DFT results

single O atom inserted into amorphous Ti$_{35}$Si$_{22}$N$_{43}$, neglecting quantum-mechanical tunneling, mean for the set of cells by PBEsol + harmonic transition-state theory on rescaled r2SCAN geometries and vibrations (remark: not checked against measurements; mostly host atoms move at a saddle, so the prefactor is poor; a site's energy may be too low, if the glass itself settled; a most stable site has a host atom moved to another place, and a lower one may have been missed; for H in metallic glasses such barriers are mostly above the measured ones; a learned potential made the glass; may be off by several orders of magnitude) -> log10 of the diffusivity in m²/s (25 °C) -40.7, log10 of the diffusivity in m²/s (100 °C) -33.8, log10 of the diffusivity in m²/s (400 °C) -21.6
cubic Rh (space group Fm$\bar{3}$m), C$_{\mathrm{i}}$ migration by r2SCAN + harmonic transition-state theory (remark: this method missed its lab check on diffusivities) -> log10 of the diffusivity in m²/s (100 °C) -28.2, log10 of the diffusivity in m²/s (400 °C) -18.4, log10 of the diffusivity in m²/s (800 °C) -13.8, activation energy of diffusion (Arrhenius slope at 400 °C) 1.63 eV, log10 of the diffusion prefactor D0 in m²/s (400 °C) -6.2
hexagonal TiB$_{2}$ (space group P6/mmm), O$_{\mathrm{i}}$ migration, highest-D direction, (001) in-plane by PBEsol + harmonic transition-state theory on rescaled r2SCAN geometries and vibrations (remark: not checked against measurements; most of the impurity would be trapped at vacancies, so a measured diffusivity would be lower) -> log10 of the diffusivity in m²/s (100 °C) -16.9, log10 of the diffusivity in m²/s (400 °C) -12.4, log10 of the diffusivity in m²/s (800 °C) -10.3, activation energy of diffusion (Arrhenius slope at 400 °C) 0.75 eV, log10 of the diffusion prefactor D0 in m²/s (400 °C) -6.7
cubic TiN (space group Fm$\bar{3}$m), H$_{\mathrm{i}}$ migration, tunneling neglected by PBEsol + harmonic transition-state theory on rescaled r2SCAN geometries and vibrations (remark: not checked against measurements) -> log10 of the diffusivity in m²/s (100 °C) -10.7, log10 of the diffusivity in m²/s (400 °C) -8.7, log10 of the diffusivity in m²/s (800 °C) -7.9, activation energy of diffusion (Arrhenius slope at 400 °C) 0.31 eV, log10 of the diffusion prefactor D0 in m²/s (400 °C) -6.4
tetragonal Ru$_{2}$Al$_{3}$ (space group I4/mmm), N$_{\mathrm{i}}$ migration, highest-D direction, (001) in-plane by RPBE + harmonic transition-state theory on rescaled r2SCAN geometries and vibrations (remark: not checked against measurements; reaching this path from the most stable site may cost more) -> log10 of the diffusivity in m²/s (100 °C) -20.6, log10 of the diffusivity in m²/s (400 °C) -14.2, log10 of the diffusivity in m²/s (800 °C) -11.2, activation energy of diffusion (Arrhenius slope at 400 °C) 1.07 eV, log10 of the diffusion prefactor D0 in m²/s (400 °C) -6.2
hexagonal TaSi$_{2}$ (space group P6$_{2}$22), F$_{\mathrm{i}}$ migration, direction of maximum diffusivity, only weakly anisotropic by RPBE + harmonic transition-state theory on rescaled r2SCAN geometries and vibrations (remark: not checked against measurements; most of the impurity would be trapped at vacancies, so a measured diffusivity would be lower) -> log10 of the diffusivity in m²/s (100 °C) -13.4, log10 of the diffusivity in m²/s (400 °C) -10.4, log10 of the diffusivity in m²/s (800 °C) -9.0, activation energy of diffusion (Arrhenius slope at 400 °C) 0.48 eV, log10 of the diffusion prefactor D0 in m²/s (400 °C) -6.7
single F atom inserted into amorphous TiN, neglecting quantum-mechanical tunneling, mean for the set of cells by r2SCAN + harmonic transition-state theory (remark: not checked against measurements; a cell of the glass isn't fully settled; a most stable site has a host atom moved to another place, and a lower one may have been missed; for H in metallic glasses such barriers are mostly above the measured ones; a learned potential made the glass; may be off by several orders of magnitude) -> log10 of the diffusivity in m²/s (25 °C) -56.3, log10 of the diffusivity in m²/s (100 °C) -46.3, log10 of the diffusivity in m²/s (400 °C) -28.8
hexagonal Ti (space group P6$_{3}$/mmc), F$_{\mathrm{i}}$ migration, direction of maximum diffusivity, only weakly anisotropic by PBEsol + harmonic transition-state theory on rescaled r2SCAN geometries and vibrations (remark: not checked against measurements) -> log10 of the diffusivity in m²/s (100 °C) -24.8, log10 of the diffusivity in m²/s (400 °C) -16.2, log10 of the diffusivity in m²/s (800 °C) -12.2, activation energy of diffusion (Arrhenius slope at 400 °C) 1.42 eV, log10 of the diffusion prefactor D0 in m²/s (400 °C) -5.6
cubic NiAl (space group Pm$\bar{3}$m), N$_{\mathrm{i}}$ migration by r2SCAN + harmonic transition-state theory (remark: not checked against measurements) -> log10 of the diffusivity in m²/s (100 °C) -13.2, log10 of the diffusivity in m²/s (400 °C) -10.3, log10 of the diffusivity in m²/s (800 °C) -9.0, activation energy of diffusion (Arrhenius slope at 400 °C) 0.47 eV, log10 of the diffusion prefactor D0 in m²/s (400 °C) -6.8
orthorhombic NiSi (space group Pnma), P$_{\mathrm{i}}$ migration, kick-out configuration with P in place of Ni at the energy minimum, transport along the fastest axis [010] by r2SCAN+rVV10 + harmonic transition-state theory on rescaled r2SCAN geometries and vibrations (remark: not checked against measurements; one saddle of the network is mostly a move of host atoms, with an assumed prefactor; most of the impurity would be trapped at vacancies, so a measured diffusivity would be lower; reaching this path from the most stable site may cost more) -> log10 of the diffusivity in m²/s (100 °C) -28.5, log10 of the diffusivity in m²/s (400 °C) -18.9, log10 of the diffusivity in m²/s (800 °C) -14.3, activation energy of diffusion (Arrhenius slope at 400 °C) 1.61 eV, log10 of the diffusion prefactor D0 in m²/s (400 °C) -6.8
RhSi (space group Pnma), N migration by the interstitial mechanism, in the fastest direction, along [010] by PBEsol + harmonic transition-state theory on rescaled r2SCAN geometries and vibrations (remark: not checked against measurements) -> log10 of the diffusivity in m²/s (100 °C) -18.1, log10 of the diffusivity in m²/s (400 °C) -12.9, log10 of the diffusivity in m²/s (800 °C) -10.5, activation energy of diffusion (Arrhenius slope at 400 °C) 0.87 eV, log10 of the diffusion prefactor D0 in m²/s (400 °C) -6.4
cubic W (space group Im$\bar{3}$m), P$_{\mathrm{i}}$ migration by RPBE + harmonic transition-state theory on rescaled r2SCAN geometries and vibrations (remark: not checked against measurements; the barrier differs much at the rougher settings that chose the path; most of the impurity would be trapped at vacancies, so a measured diffusivity would be lower) -> log10 of the diffusivity in m²/s (100 °C) -11.7, log10 of the diffusivity in m²/s (400 °C) -9.7, log10 of the diffusivity in m²/s (800 °C) -8.8, activation energy of diffusion (Arrhenius slope at 400 °C) 0.32 eV, log10 of the diffusion prefactor D0 in m²/s (400 °C) -7.3
hexagonal WC (space group P$\bar{6}$m2), O$_{\mathrm{i}}$ migration, along the [001] axis of maximum diffusivity by r2SCAN+rVV10 + harmonic transition-state theory on rescaled r2SCAN geometries and vibrations (remark: not checked against measurements; a lower path may have been missed; most of the impurity would be trapped at vacancies, so a measured diffusivity would be lower) -> log10 of the diffusivity in m²/s (100 °C) -44.3, log10 of the diffusivity in m²/s (400 °C) -27.0, log10 of the diffusivity in m²/s (800 °C) -18.9, activation energy of diffusion (Arrhenius slope at 400 °C) 2.89 eV, log10 of the diffusion prefactor D0 in m²/s (400 °C) -5.3
orthorhombic TiSi$_{2}$ (space group Fddd), Br$_{\mathrm{i}}$ migration, Br on Si site at equilibrium with that atom displaced, a ≤ b ≤ c setting, along the slowest direction [010] by PBEsol + harmonic transition-state theory on rescaled r2SCAN geometries and vibrations (remark: not checked against measurements; the small cell strains the saddle, raising its energy; most of the impurity would be trapped at vacancies, so a measured diffusivity would be lower) -> log10 of the diffusivity in m²/s (100 °C) -37.4, log10 of the diffusivity in m²/s (400 °C) -24.1, log10 of the diffusivity in m²/s (800 °C) -17.9, activation energy of diffusion (Arrhenius slope at 400 °C) 2.22 eV, log10 of the diffusion prefactor D0 in m²/s (400 °C) -7.4
hexagonal Pd$_{2}$Si (space group P$\bar{6}$2m), O$_{\mathrm{i}}$ migration, direction of minimum diffusivity, lying in the (001) plane by r2SCAN + harmonic transition-state theory (remark: not checked against measurements; one saddle of the network is mostly a move of host atoms, with an assumed prefactor; reaching this path from the most stable site may cost more) -> log10 of the diffusivity in m²/s (100 °C) -30.8, log10 of the diffusivity in m²/s (400 °C) -20.4, log10 of the diffusivity in m²/s (800 °C) -15.6, activation energy of diffusion (Arrhenius slope at 400 °C) 1.72 eV, log10 of the diffusion prefactor D0 in m²/s (400 °C) -7.6
cubic RuAl (space group Pm$\bar{3}$m), Ar$_{\mathrm{i}}$ migration by RPBE + harmonic transition-state theory on rescaled r2SCAN geometries and vibrations (remark: not checked against measurements; the small cell strains the interstitial, raising its energy; the small cell strains the saddle, raising its energy; the barrier differs much at the rougher settings that chose the path; rough, as the barrier is comparable to kT; most of the impurity would be trapped at vacancies, so a measured diffusivity would be lower) -> log10 of the diffusivity in m²/s (100 °C) -9.6, log10 of the diffusivity in m²/s (400 °C) -8.4, log10 of the diffusivity in m²/s (800 °C) -7.9, activation energy of diffusion (Arrhenius slope at 400 °C) 0.19 eV, log10 of the diffusion prefactor D0 in m²/s (400 °C) -7.0
single F atom inserted into amorphous WN, neglecting quantum-mechanical tunneling, mean for the set of cells by r2SCAN + harmonic transition-state theory (remark: not checked against measurements; a cell of the glass isn't fully settled; for H in metallic glasses such barriers are mostly above the measured ones; a learned potential made the glass; may be off by several orders of magnitude) -> log10 of the diffusivity in m²/s (25 °C) -53.3, log10 of the diffusivity in m²/s (100 °C) -44.0, log10 of the diffusivity in m²/s (400 °C) -27.4
cubic Mo$_{3}$Al (space group Pm$\bar{3}$n), F$_{\mathrm{i}}$ migration by RPBE + harmonic transition-state theory on rescaled r2SCAN geometries and vibrations (remark: not checked against measurements) -> log10 of the diffusivity in m²/s (100 °C) -10.3, log10 of the diffusivity in m²/s (400 °C) -8.8, log10 of the diffusivity in m²/s (800 °C) -8.1, activation energy of diffusion (Arrhenius slope at 400 °C) 0.25 eV, log10 of the diffusion prefactor D0 in m²/s (400 °C) -6.9
CuAl2 (space group I4/mcm), Br migration by the interstitial mechanism, in the fastest direction, along [001] by r2SCAN + harmonic transition-state theory (remark: not checked against measurements; the small cell strains the interstitial, raising its energy; the small cell strains the saddle, raising its energy; the whole cell distorts at a saddle, so it may depend much on the cell's size; one saddle of the network is mostly a move of host atoms, with an assumed prefactor; one hop wasn't confirmed by a DFT saddle, so a barrier may be higher; most of the impurity would be trapped at vacancies, so a measured diffusivity would be lower) -> log10 of the diffusivity in m²/s (100 °C) -23.6, log10 of the diffusivity in m²/s (400 °C) -15.7, log10 of the diffusivity in m²/s (800 °C) -12.1, activation energy of diffusion (Arrhenius slope at 400 °C) 1.31 eV, log10 of the diffusion prefactor D0 in m²/s (400 °C) -5.9
cubic AuAl$_{2}$ (space group Fm$\bar{3}$m), O$_{\mathrm{i}}$ migration by r2SCAN + harmonic transition-state theory (remark: not checked against measurements) -> log10 of the diffusivity in m²/s (100 °C) -11.0, log10 of the diffusivity in m²/s (400 °C) -9.3, log10 of the diffusivity in m²/s (800 °C) -8.5, activation energy of diffusion (Arrhenius slope at 400 °C) 0.28 eV, log10 of the diffusion prefactor D0 in m²/s (400 °C) -7.2
TaB2 (space group P6/mmm), H migration by the interstitial mechanism, no tunneling, in the fastest direction, within the (001) plane by r2SCAN+rVV10 + harmonic transition-state theory on rescaled r2SCAN geometries and vibrations (remark: not checked against measurements; the real crystal is probably full of vacancies, unlike this ideal one; most of the impurity would be trapped at vacancies, so a measured diffusivity would be lower) -> log10 of the diffusivity in m²/s (100 °C) -12.4, log10 of the diffusivity in m²/s (400 °C) -9.8, log10 of the diffusivity in m²/s (800 °C) -8.6, activation energy of diffusion (Arrhenius slope at 400 °C) 0.44 eV, log10 of the diffusion prefactor D0 in m²/s (400 °C) -6.5
V (space group Im-3m), C migration by the interstitial mechanism by r2SCAN + harmonic transition-state theory (remark: this method missed its lab check on diffusivities; run without spin, though r2SCAN would give the crystal moments) -> log10 of the diffusivity in m²/s (100 °C) -21.7, log10 of the diffusivity in m²/s (400 °C) -15.0, log10 of the diffusivity in m²/s (800 °C) -11.9, activation energy of diffusion (Arrhenius slope at 400 °C) 1.12 eV, log10 of the diffusion prefactor D0 in m²/s (400 °C) -6.6
Ni2Si (space group Pnma), C migration by the interstitial mechanism, in the slowest direction, along [100] by PBEsol + harmonic transition-state theory on rescaled r2SCAN geometries and vibrations (remark: not checked against measurements) -> log10 of the diffusivity in m²/s (100 °C) -24.3, log10 of the diffusivity in m²/s (400 °C) -16.0, log10 of the diffusivity in m²/s (800 °C) -12.2, activation energy of diffusion (Arrhenius slope at 400 °C) 1.37 eV, log10 of the diffusion prefactor D0 in m²/s (400 °C) -5.7
MoC (space group P-6m2), H migration by the interstitial mechanism, no tunneling, in the fastest direction, along [001] by PBEsol + harmonic transition-state theory on rescaled r2SCAN geometries and vibrations (remark: not checked against measurements; the barrier along one axis is at rougher settings; one hop wasn't confirmed by a DFT saddle, so a barrier may be higher) -> log10 of the diffusivity in m²/s (100 °C) -9.1, log10 of the diffusivity in m²/s (400 °C) -7.6, log10 of the diffusivity in m²/s (800 °C) -6.9, activation energy of diffusion (Arrhenius slope at 400 °C) 0.26 eV, log10 of the diffusion prefactor D0 in m²/s (400 °C) -5.7
single N atom inserted into amorphous Ti$_{42}$Si$_{8}$N$_{50}$, neglecting quantum-mechanical tunneling, mean for the set of cells by PBEsol + harmonic transition-state theory on rescaled r2SCAN geometries and vibrations (remark: not checked against measurements; the glass itself settled at a site, which makes this unsure; a most stable site has a host atom moved to another place, and a lower one may have been missed; exchange with the host's own atoms wasn't searched, and may be easier; for H in metallic glasses such barriers are mostly above the measured ones; a learned potential made the glass; may be off by several orders of magnitude) -> log10 of the diffusivity in m²/s (25 °C) -58.9, log10 of the diffusivity in m²/s (100 °C) -48.4, log10 of the diffusivity in m²/s (400 °C) -29.7
single F atom inserted into amorphous Ta$_{36}$Si$_{14}$N$_{50}$, neglecting quantum-mechanical tunneling, mean for the set of cells by PBEsol + harmonic transition-state theory on rescaled r2SCAN geometries and vibrations (remark: not checked against measurements; a cell of the glass isn't fully settled; for H in metallic glasses such barriers are mostly above the measured ones; a learned potential made the glass; may be off by several orders of magnitude) -> log10 of the diffusivity in m²/s (25 °C) -46.9, log10 of the diffusivity in m²/s (100 °C) -38.8, log10 of the diffusivity in m²/s (400 °C) -24.4
orthorhombic IrSi (space group Pnma), C$_{\mathrm{i}}$ migration, [010] direction, where diffusivity is lowest by RPBE + harmonic transition-state theory on rescaled r2SCAN geometries and vibrations (remark: not checked against measurements) -> log10 of the diffusivity in m²/s (100 °C) -25.7, log10 of the diffusivity in m²/s (400 °C) -17.0, log10 of the diffusivity in m²/s (800 °C) -13.0, activation energy of diffusion (Arrhenius slope at 400 °C) 1.44 eV, log10 of the diffusion prefactor D0 in m²/s (400 °C) -6.2
hexagonal TaN (space group P$\bar{6}$m2), O$_{\mathrm{i}}$ migration, along the [001] axis of maximum diffusivity by r2SCAN + harmonic transition-state theory (remark: not checked against measurements; a lower path may have been missed; most of the impurity would be trapped at vacancies, so a measured diffusivity would be lower) -> log10 of the diffusivity in m²/s (100 °C) -62.8, log10 of the diffusivity in m²/s (400 °C) -37.4, log10 of the diffusivity in m²/s (800 °C) -25.7, activation energy of diffusion (Arrhenius slope at 400 °C) 4.21 eV, log10 of the diffusion prefactor D0 in m²/s (400 °C) -5.9
Ni3Al (space group Pm-3m), C migration by the interstitial mechanism by r2SCAN+rVV10 + harmonic transition-state theory on rescaled r2SCAN geometries and vibrations (remark: not checked against measurements; run without spin, though r2SCAN would give the crystal moments) -> log10 of the diffusivity in m²/s (100 °C) -44.0, log10 of the diffusivity in m²/s (400 °C) -26.7, log10 of the diffusivity in m²/s (800 °C) -18.7, activation energy of diffusion (Arrhenius slope at 400 °C) 2.87 eV, log10 of the diffusion prefactor D0 in m²/s (400 °C) -5.2
single H atom inserted into amorphous W$_{2}$N, neglecting quantum-mechanical tunneling, mean for the set of cells by r2SCAN + harmonic transition-state theory (remark: not checked against measurements; the glass itself settled at a site, which makes this unsure; for H in metallic glasses such barriers are mostly above the measured ones; a learned potential made the glass; may be off by several orders of magnitude) -> log10 of the diffusivity in m²/s (25 °C) -24.6, log10 of the diffusivity in m²/s (100 °C) -21.0, log10 of the diffusivity in m²/s (400 °C) -14.5
single H atom inserted into amorphous WN, neglecting quantum-mechanical tunneling, mean for the set of cells by PBEsol + harmonic transition-state theory on rescaled r2SCAN geometries and vibrations (remark: not checked against measurements; for H in metallic glasses such barriers are mostly above the measured ones; a learned potential made the glass; may be off by several orders of magnitude) -> log10 of the diffusivity in m²/s (25 °C) -27.8, log10 of the diffusivity in m²/s (100 °C) -23.5, log10 of the diffusivity in m²/s (400 °C) -15.8
hexagonal V$_{2}$AlC (space group P6$_{3}$/mmc), H$_{\mathrm{i}}$ migration, quantum tunneling not included, direction of highest diffusivity, lying in the (001) plane by RPBE + harmonic transition-state theory on rescaled r2SCAN geometries and vibrations (remark: not checked against measurements) -> log10 of the diffusivity in m²/s (100 °C) -11.9, log10 of the diffusivity in m²/s (400 °C) -9.4, log10 of the diffusivity in m²/s (800 °C) -8.3, activation energy of diffusion (Arrhenius slope at 400 °C) 0.41 eV, log10 of the diffusion prefactor D0 in m²/s (400 °C) -6.3